r2SCAN predicts that Nb4Mo3Pt in Pmmm (+3% biaxial strain in the (001) plane) has a cell volume per atom of 17 Å3/atom.
HSEsol predicts that HgGaAlSeTe3 in P1 has a calculated smallest valence-to-conduction band gap at the same k-point of 1.900 eV, an orientationally averaged effective hole mass (harmonic average) of 0.283 m0, a VRH shear modulus G of 19.69 GPa, a Young's modulus E in the Hill approximation of 49.44 GPa, a Hill-averaged Poisson ratio of 0.256 and a polycrystalline longitudinal elastic wave velocity v_l of 3.157 km/s.
r2SCAN gives Ba4PCl5 in Immm (remark: without LO-TO splitting) a highest-frequency Γ mode without LO–TO splitting of 224 cm^-1.
optB88-vdW predicts that Sr2SbBr in R-3m has a cell volume per atom of 37 Å3/atom.